DFT results

With r2SCAN, we obtain for the (010) face of BaCaO6Sn2 [Pmn2_1, #31] (2 O termination above BaSn2O, from the bulk band edges) an ionization energy of 6.17 eV. Calculations on the complex formed by Ga-site Li and Ga-site B in α-gallium nitride with r2SCAN yield a binding energy of the complex for B_{Ga} (q = 0) + Li_{Ga} (q = 0) → (B_{Ga}–Li_{Ga}) (q = 0) (> 0 is attractive) of 0.32 eV, a binding energy of the complex for B_{Ga} (q = 0) + Li_{Ga} (q = -1) → (B_{Ga}–Li_{Ga}) (q = -1) (> 0 is attractive) of 0.35 eV and a binding energy of the complex for B_{Ga} (q = 0) + Li_{Ga} (q = -2) → (B_{Ga}–Li_{Ga}) (q = -2) (> 0 is attractive) of 0.19 eV. Calculations on an O-site vacancy in pucherite (BVO) (Wyckoff 8d, x = 0.15, y = 0.31, z = 0.04) with DD-RSH-CAM (remark: further charges may be stable) yield a transition level ε(+/2+) measured from the VBM of 2.38 eV and a transition level ε(+/2+) measured down from the CBM of 2.13 eV. With r2SCAN+rVV10, we obtain for Co2SbTe2 [P6_3/mmc, #194] an energy of exfoliation of 35.0 meV/Å^2, an energy cost per atom of exfoliating a layer of 87 meV per atom, a monolayer density of states at the Fermi level of 0.49 per eV per atom, a work function W of the 2D sheet of 5.01 eV and a layer height h from lowest to highest nucleus of 5.34 Å. With r2SCAN, we obtain for the (0001) face of chromium germanium carbide MAX phase (half a layer of Ge termination above Cr) an outward relaxation of surface Ge atoms relative to the slab center of 0.01 Å. Calculations on interstitial Ni in ZrO2 [P42/nmc] with r2SCAN with HSE06 band edges (remark: further charges may be stable) yield a spectral width of the emission at room temperature (h⁺ capture, initial q = +1) of 0.70 eV. Calculations on Cu on the Y site in CuSe2Y [C2/m, #12] (in the growth regime where the defect forms most readily) with r2SCAN with HSE06 band edges (remark: further charges may be stable) yield a defect formation energy at the valence band maximum (q = -1) of 1.69 eV and a defect formation energy at the valence band maximum (q = -2) of 2.38 eV. With r2SCAN, we obtain for a neutral S-site vacancy in alpha-yttrium fluorosulfide [P4/nmm, #129] (S-rich) an energy of formation with atoms fixed at their unrelaxed positions of 4.36 eV and a change in net magnetic moment of 0.1 μ_B. With r2SCAN, we obtain for a neutral Zn vacancy in Zr3Zn3C [Fd-3m] (site 32e at 0.2 0.2 0.2, Zn-rich) a defect formation energy of 2.22 eV. With RPA+ on r2SCAN's orbitals, we obtain for migration of the Hf interstitial in wurtzite aluminum nitride (q=+2) (remark: this method missed its lab check) a diffusion barrier in the (0 0 1) plane of 2.28 eV. With r2SCAN+U, we obtain for the (101) face of manganese tetrafluoride [I4_1/a, #88] (2 F (out of 3 F) termination above F, F (out of 3 F) and Mn) an outward relaxation of surface F atoms relative to the slab center of 0.04 Å. With HSE06, we obtain for Al-site La in alpha-aluminum oxide [R-3c, #167] a transition level ε(+/2+) measured from the VBM of 0.36 eV, a transition level ε(+/2+) measured down from the CBM of 7.74 eV, a transition level ε(0/+) measured from the VBM of 0.78 eV and a transition level ε(0/+) measured down from the CBM of 7.33 eV. Calculations on Br6NpSn [C2/m, #12] with r2SCAN+rVV10 yield a shortest Np–Br bond length of 2.75 Å and a shortest Sn–Br bond length of 2.93 Å. Calculations on Sr-site Mn in Ba3N2Sb2Sr3 [P6_3/mmc, #194] with r2SCAN+rVV10 with HSE06 band edges (remark: further charges may be stable) yield a number of unpaired electrons per defect of charge +2 of 3, a number of unpaired electrons per defect of charge +1 of 4 and a number of unpaired electrons per defect of charge 0 of 5. With HSE06, we obtain for the complex formed by H at an interstitial site and O-site F in disilicon dinitride oxide [Cmc2_1, #36] a μ_spin(q = +2) of 0 μ_B and a μ_spin(q = -2) of 0 μ_B. Calculations on CuGePSe [R3m, #160] with r2SCAN yield a shortest Cu–P bond length of 2.20 Å and a shortest Ge–Se bond length of 2.36 Å. With r2SCAN, we obtain for the (0001) surface of Sr3V2O8 [R-3m] (ending in Sr over 3 O, from the bulk band edges) an ionization energy of 4.69 eV. With r2SCAN, we obtain for the (10-1) surface of AgHgPS4 [Pc] (ending in S over AgHgP, from the bulk band edges) an ionization energy of 6.47 eV. With r2SCAN+rVV10, we obtain for Co2NbS3 [P21/m] a calculated Eg (1L) of 0.00 eV. With r2SCAN, we obtain for the (112) face of CdMgS2 [P-4m2, #115] (CdMgS2 termination above CdMgS2, from the bulk band edges) a conduction band minimum below the vacuum level of 3.91 eV. With r2SCAN, we obtain for the (001) face of gamma-copper pyrovanadate (half a layer of Cu termination above O, 2 O and V) an outward relaxation of surface Cu atoms relative to the slab center of -0.83 Å. With r2SCAN, we obtain for the (01-15) face of delafossite AgO2Sc [R-3m, #166] (half a layer of Ag termination above O) an E_surf of 1.13 J/m². With r2SCAN, we obtain for the (10-10) face of Al3C3Y [P6_3/mmc, #194] (Al2C (out of Al3C3) termination above AlC2 (out of Al3C3) and 2 Y, from the bulk band edges) a conduction band minimum below the vacuum level of 3.51 eV. Calculations on a neutral Pd-site vacancy in GaLaPd [Pnma, #62] (Pd-rich) with r2SCAN yield an energy of formation with atoms fixed at their unrelaxed positions of 2.31 eV and a change in net magnetic moment of 0.0 μ_B.